First-principles data

With r2SCAN ΔSCF on r2SCAN+rVV10 geometries, we obtain for a surface Hf atom (bonded to 6 O, and to O of the adsorbate; 1.6 Å below the adsorbate-free surface's top heavy atom) beside intact adsorbed RuCpEt(CO)2 on hydroxylated monoclinic HfO2(-111), with 2.3 terminal OH and 2.3 bridging OH per nm² (coverage 0.76 per nm²) (remark: its lab check passed, but had no case like this; its calibration, in a metal, may not carry over; less sure for a transition metal in a compound) a Hf 4f7/2 BE (vs. E_vac of the adsorbate-free surface, one-point calibration to experiment) of 21.62 eV.